spin-polarized r2SCAN+rVV10 on geometries relaxed without spin gives (001)-oriented polar orthorhombic Hf0.5Zr0.5O2 (space group Pca2_1) between short-circuited titanium-terminated TiN(111) electrodes (8 cation planes thick, ordered alloy, rock-salt TiN strained to fit the film, abrupt single-domain model, polarization counted from cubic fluorite, polarized from bottom to top, with one O vacancy in the outermost layer at the bottom interface, one per 79 Å², neutral cell) (remark: not checked against measurements; the film became distorted at an interface) a vacancy formation energy (relative to O2 at 0 K, uncorrected) of 6.11 eV.
r2SCAN+rVV10 gives Nd:ZrO2 in the antipolar Pbca phase, 6.25 cation% Nd, with compensating V_O on 1.56% of O sites (fully relaxed Zr30Nd2O63 supercell, one special quasi-random structure) a volume per cation site of 34.21 Å³.
LAK with a full core hole on r2SCAN geometries predicts that a hydroxyl's O at interstitial H (charge +1) in amorphous InGaZnO4 (remark: such values missed their lab check; a learned potential made the glass; some sites aren't minima in HSE06; some sites include a lasting rearrangement of the glass) has an onset of the O K-edge absorption (where the cross-section reaches 0.25 Mb, with 1 eV broadening, calibrated to ZnO's measured peak, mean over the 11 sites where it's bonded to 1 In and 2 Zn) of 533.73 eV, a centroid of the O K-edge absorption (over 528 to 548 eV, with 1 eV broadening, calibrated to ZnO's measured peak, mean over 61 sites) of 539.41 eV, a centroid of the O K-edge absorption (over 528 to 548 eV, with 1 eV broadening, calibrated to ZnO's measured peak, lowest of 61 sites) of 538.94 eV, a centroid of the O K-edge absorption (over 528 to 548 eV, with 1 eV broadening, calibrated to ZnO's measured peak, highest of 61 sites) of 540.10 eV, a scatter (1σ) of the centroid of the O K-edge absorption (over 61 sites) of 0.24 eV and a centroid of the O K-edge absorption (over 528 to 548 eV, with 1 eV broadening, calibrated to ZnO's measured peak, mean over the 4 sites where it's bonded to 1 Ga and 1 Zn) of 539.33 eV.
HSE06 (partly with r2SCAN force constants) + T-matrix and Boltzmann transport gives a vacancy on the Si sublattice of c-silicon (q = +2, no scattering by free electrons or holes) (remark: the same calculation in r2SCAN missed its lab check on dopants that give free carriers; the change in the bonds probably reaches beyond the atoms calculated; from a small supercell, whose images affect the defect strongly; a lower structure may have been missed; this charge state may not be the stable one; rough, as an atom is too loosely held to be harmonic) a threshold defect concentration (lowering the lattice thermal conductivity at 300 K by 10%) of 9.7e+17 cm⁻³ and a threshold defect concentration (lowering the lattice thermal conductivity at 300 K by 50%) of 2.5e+19 cm⁻³.
a mean-field microkinetic model on optB88-vdW//rev-vdW-DF2 (worse than guessing on published processes) predicts that thermal ALD of Ru on Ru(0001) from Ru(C6H6)(tmm), then O2, then H2 (doses: 10 Pa for 2 s then 100 Pa for 10 s then 100 Pa for 10 s, with 5 s purges, tmm: trimethylenemethane) (remark: this model missed its lab check; the model has no sink for the precursor's carbon, so any that stays limits growth) has a lowest temperature of the ALD window (scanned from 50 to 400 °C) of 175 °C.
r2SCAN+rVV10 predicts that the etch step (*O)2SiF(OH) + HCl(g) → (*O)SiClF(OH) + *OH (HCl breaking the Si-O back bond) on α-quartz SiO2(0001) with 9.7 geminal OH groups per nm² (1.44 nm² surface cell) (remark: not checked against measurements) has an adsorption energy before reaction (negative if bound) of -0.31 eV, a reaction energy (from the separated reactants to the product) of 0.73 eV and a reaction energy (from the separated reactants to the product, at the best site found) of 0.23 eV.
transition-state theory on rev-vdW-DF2//r2SCAN+rVV10 gives the reaction [C4H9O3P]H* + HfCl4 → [C4H9O3P]HfCl3* + HCl at a full inhibitor layer of butylphosphonic acid (bound by BuPO3H2 + OH* → PC4H10O3* + H2O; 3.4 per nm²) on amorphous MoO3 with 4.1 OH/nm² (model of the native oxide on Mo) (1.46 nm² periodic slab, gas held at 10 Pa) (remark: not checked against measurements; a structure isn't fully relaxed; from a constrained structure, not a true saddle; one patch of a glass that a learned potential made; with estimated vibrations) a Arrhenius activation energy of the reaction from the adsorbed state (250 °C) of 0.23 eV and a log10 of the rate constant of the reaction from the adsorbed state in s⁻¹ (250 °C) of 10.9.
DFT-PBEsol predicts that monoclinic (P21/c) ZrO2 with N on 3.12% of the anion sites and H on 3.12% of the anion sites (fully relaxed Zr32O60N2H2 supercell) (remark: not checked against measurements) has a mean optical permittivity of 5.44.
rev-vdW-DF2 predicts that the reaction cyclo[C(CH3)N(CH3)SiHN(CH3)]* → SiHN(C(CH3)(NCH3))(CH3)* on Ir(111) (remark: not checked against measurements) has a reaction energy (each species adsorbed separately) of 0.09 eV.
r2SCAN + T-matrix and Boltzmann transport gives an Au substitutional on Mg (Au(Mg)) in periclase (magnesium oxide) (defects of charge -1 at 1 × 10²⁰ cm⁻³, no scattering by free electrons or holes) (remark: this method missed its lab check on dopants that give free carriers; the defect's scattering is probably a little low; may not be converged in the phonon mesh) a lattice thermal conductivity at 200 K of 48.6 W/(m K), a lattice thermal conductivity at 400 K of 28.7 W/(m K) and a lattice thermal conductivity at 600 K of 19.6 W/(m K).
DFT-PBEsol predicts that a single Ru adatom on Cu(111) with Mo in a quarter of its top layer (remark: the adatom is metastable, as it's lower once it enters or rearranges the surface; the added element's arrangement is assumed) has an energy change on exchange with a surface atom of -1.393 eV.
r2SCAN+rVV10 predicts that SiMe3(OMe) adsorbed on Si0.5Ge0.5(100)-(2×1), with one H on each dimer atom (coverage 0.82 per nm², intact) (remark: one random arrangement of the alloy) has a net Bader charge on the adsorbate of -0.02 e and a vacuum level shift on adsorption of -0.39 eV.
r2SCAN with HSE06 band edges predicts that an Au substitutional on Sn (Au(Sn)) in cassiterite (tin dioxide) (μ_i = μ_i(pure element) for every species) (remark: not checked against measurements) has a formation energy with Fermi level in mid gap of 6.06 eV and a most stable charge with Fermi level in mid gap of 1 e.
r2SCAN + Landauer transport gives the body-centred cubic W(110) / B / body-centred cubic W(110) stack with B at 12.3 × 10¹⁴ cm⁻² (written bottom/top, parallel close-packed rows) (remark: this method missed its lab check on sharp joins of pure metals; an idealized interface) a specific resistance of 1.16 fΩ m², a mean electron reflection probability of 48.1 % and a Landauer conductance per area of 0.4157 ×10¹⁵ S/m².
rev-vdW-DF2 predicts that decomposition of adsorbed COH to adsorbed OH and adsorbed atomic carbon on Al/Ir-terminated IrAl(110) has a C-O distance in the transition state (breaking bond) of 1.92 Å, a magnitude of the transition state's imaginary frequency (rigid slab) of 219 cm-1, a net Bader charge on the adsorbate in the transition state of -1.05 e and a zero-point correction to the forward barrier of -0.06 eV.
DFT-HSE06 predicts that a B substitutional on Si (B(Si)) in β-molybdenum disilicide (remark: this method missed its lab check) has a highest stable charge of 0.00 e and a lowest stable charge of -1 e.